Simulation summary

[PBEsol] CrCo3 (Pmmn), on the lattice of CrRu3 (remark: doubtful): bulk modulus = 36 GPa
[HSE06+D3] Rn (Fm-3m), started as fcc: bulk modulus = 2 GPa
[PBEsol] Cd3MgS2Te2 (Pmm2): bulk modulus = 49 GPa
[r²SCAN] Sc2Rh4ZnAl (P4/mmm): bulk modulus = 173 GPa
[HSE03] ordered NbGa0.5Al1.5 (R-3m): bulk modulus = 150 GPa
[PET-OMat-S (machine-learned potential)] LaZr2Ir2 (I4/mmm): bulk modulus = 120 GPa
[r²SCAN] CuSn4 (P3121): bulk modulus = 51 GPa
[MACE-MPA-0 (machine-learned potential)] Mg3TaAu4 (P4/mmm): bulk modulus = 98 GPa